C49-TiSi₂(021), Si termination, with O in a subsurface interstitial site, axes a < c < b, the most weakly bound atom of an adsorbed layer of 9.8 O atoms/nm² (8 per cell), with the others left on the surface, most stable site 2.37 to 4.73 Å deep; r²SCAN+rVV10 on rescaled rev-vdW-DF2 geometries (remark: the same calculation in rev-vdW-DF2 missed its lab check on pure metals; the real surface would probably be partly covered by its own adatoms; the layer reconstructs the surface, and other reconstructions may be lower; a whole plane shifted sideways, so it may depend on the slab's size); relative energy vs. surface O 2.34 eV
subsurface O_i beneath Si/Ti-terminated Ti₅Si₃(0001), most favorable subsurface site in the top 2.15 Å for the most weakly adsorbed atom at a coverage of 10.4 O atoms per nm² (5 per supercell), the rest left on the surface; BEEF-vdW on rescaled rev-vdW-DF2 geometries (remark: the same calculation in rev-vdW-DF2 missed its lab check on pure metals; reference state: metastable, as a structure with one of the layer's atoms under the surface lies lower); relative energy vs. surface O -1.66 eV